Computed values

PBEsol+DMFT gives a neutral O_{i} center in La3MnGaS7 (P6_3, hexagonal) (24 atoms/cell) (remark: not the ground state) a max. long-lived d moment (PM state) of 4.720 μ_B and a max. d-shell μ_inst of 4.750 μ_B.
PBEsol+DMFT predicts that a Pb_{Pt} center in L12 FePt3 (site fraction 1/24) (remark: not the ground state) has a max. long-lived d moment (PM state) of 2.923 μ_B and a max. d-shell μ_inst of 3.058 μ_B.
PBEsol+DMFT predicts that CoPt5 (Cmmm) has a max. long-lived d moment (PM state) of 1.793 μ_B, a max. d-shell μ_inst of 1.998 μ_B and a quasiparticle mass renormalization of 2.850.
PBEsol+DMFT gives LaCo2 (P6/mmm, hexagonal) a max. long-lived d moment (PM state) of 0.521 μ_B, a max. d-shell μ_inst of 1.517 μ_B and a quasiparticle mass renormalization of 1.905.
PBEsol+DMFT gives TiTa2Si5Ge (C2, monoclinic) a max. long-lived d moment (PM state) of 0.072 μ_B, a max. d-shell μ_inst of 1.628 μ_B and a quasiparticle mass renormalization of 1.036.
PBEsol+DMFT predicts that a Cl_{O} center (3-fold site) in NaNiAsO4 (R-3, rhombohedral) (site fraction 1/24) has a max. long-lived d moment (PM state) of 1.878 μ_B and a max. d-shell μ_inst of 1.915 μ_B.
PBEsol+DMFT predicts that a (001) film of TiIn (approximately 10 Å in thickness, {10-10}-oriented in the parent hexagonal frame, gallium in place of the outermost indium) has a max. long-lived d moment (PM state) of 0.666 μ_B, a max. d-shell μ_inst of 1.747 μ_B and a quasiparticle mass renormalization of 1.514.
PBEsol+DMFT gives an Au_{Fe} center in tetragonal iron hemiboride (site fraction 1/16) a max. long-lived d moment (PM state) of 1.349 μ_B and a max. d-shell μ_inst of 2.149 μ_B.